Relaxed structures from a DFT study of Be on Ta's site in TaC (Fm-3m)

They can include metastable forms and reference structures, such as a clean host or a free molecule. Learned potentials proposed many of the starting structures, and made any amorphous part.

A periodic cell (BeC64Ta63), relaxed in PBEsol:
128
Lattice="0 8.8778 8.8778 8.8778 0 8.8778 8.8778 8.8778 0" pbc="T T T"
Ta 2.213 2.217 0.002
Ta 6.69 6.694 0.005
C 2.215 2.219 2.221
Ta 4.435 2.218 2.221
C 4.436 4.439 2.219
Ta 6.656 4.438 2.22
C 6.654 6.658 2.221
Ta 8.87 6.694 2.185
Ta 6.69 8.874 2.185
C 8.873 8.877 2.208
Ta 11.052 8.876 2.205
Ta 8.872 11.056 2.205
C 4.434 2.216 4.441
Ta 6.654 2.218 4.44
C 2.212 4.438 4.441
Ta 4.434 4.438 4.441
C 6.657 4.439 4.439
Ta 8.874 4.444 4.435
C 4.436 6.66 4.439
Ta 6.656 6.659 4.441
C 8.873 6.663 4.435
Ta 11.091 6.659 4.439
C 6.66 8.877 4.435
C 11.089 8.877 4.436
Ta 6.656 11.095 4.439
C 8.874 11.093 4.436
Ta 11.092 11.096 4.44
Ta 8.872 8.876 4.468
C 6.654 2.219 6.66
Ta 8.873 2.217 6.662
C 4.434 4.438 6.663
Ta 6.654 4.439 6.661
C 8.874 4.436 6.662
Ta 11.096 4.443 6.657
C 2.215 6.658 6.66
Ta 4.435 6.658 6.661
C 6.652 6.656 6.66
Ta 8.872 6.653 6.664
C 11.095 6.658 6.658
Ta 13.314 6.659 6.662
Ta 2.213 8.876 6.662
C 4.433 8.878 6.662
Ta 6.649 8.876 6.664
C 8.871 8.875 6.674
Ta 11.094 8.876 6.659
C 13.317 8.877 6.664
Ta 15.548 8.876 6.701
C 6.654 11.098 6.658
Ta 8.872 11.098 6.659
C 11.095 11.098 6.658
Ta 13.313 11.096 6.661
Ta 6.656 13.318 6.662
C 8.874 13.32 6.664
Ta 11.092 13.317 6.661
Ta 8.872 15.552 6.701
C 8.884 2.157 8.868
Ta 4.439 4.442 8.879
C 6.661 4.427 8.879
Ta 8.874 4.434 8.879
C 11.091 4.437 8.879
Ta 13.318 4.444 8.879
C 4.424 6.664 8.879
Ta 6.654 6.657 8.881
C 8.87 6.661 8.883
Ta 11.089 6.653 8.881
C 13.318 6.663 8.88
C 2.153 8.888 8.869
Ta 4.431 8.878 8.879
C 6.657 8.874 8.883
Ta 8.877 8.881 8.876
C 11.079 8.875 8.882
Ta 13.285 8.876 8.881
C 15.545 8.877 8.88
C 4.433 11.094 8.879
Ta 6.649 11.093 8.881
C 8.871 11.083 8.882
Ta 11.094 11.098 8.881
C 13.317 11.093 8.879
Ta 15.548 11.056 8.881
C 6.66 13.321 8.88
Ta 8.872 13.288 8.881
C 11.089 13.32 8.879
C 8.873 15.549 8.88
Ta 11.052 15.552 8.881
Ta 6.657 4.438 11.096
C 8.874 4.427 11.092
Ta 11.092 4.439 11.099
Ta 4.434 6.661 11.096
C 6.652 6.656 11.101
Ta 8.872 6.657 11.099
C 11.093 6.656 11.101
Ta 13.312 6.659 11.097
C 4.424 8.877 11.092
Ta 6.654 8.876 11.099
C 8.87 8.874 11.096
Ta 11.089 8.876 11.104
C 13.318 8.877 11.093
C 6.652 11.097 11.101
Ta 8.872 11.093 11.104
C 11.095 11.098 11.099
Ta 13.314 11.095 11.097
C 15.533 11.094 11.097
C 8.873 13.321 11.093
Ta 11.091 13.318 11.097
C 13.313 13.316 11.095
C 11.091 15.537 11.097
Ta 8.874 4.443 13.314
Ta 6.657 6.661 13.319
C 8.874 6.664 13.329
Ta 11.092 6.658 13.318
Ta 4.439 8.877 13.314
C 6.661 8.877 13.329
Ta 8.874 8.877 13.323
C 11.091 8.878 13.32
Ta 13.318 8.877 13.313
C 8.874 11.094 13.32
Ta 11.096 11.099 13.313
C 13.315 11.095 13.316
C 11.091 13.318 13.316
Ta 13.314 13.317 13.317
C 15.536 13.316 13.318
C 13.313 15.539 13.318
C 11.098 11.102 15.532
Ta 13.317 11.099 15.535
C 13.315 13.318 15.539
C 15.533 15.537 15.54
C 8.884 8.888 15.6
Be 9.174 9.179 17.456
